Formula; Theory; Remark; ω_max(Γ) [cm-1]
Cr3Si-type Nb3Os; PET-OMAD-S (machine-learned potential); without LO-TO splitting; 288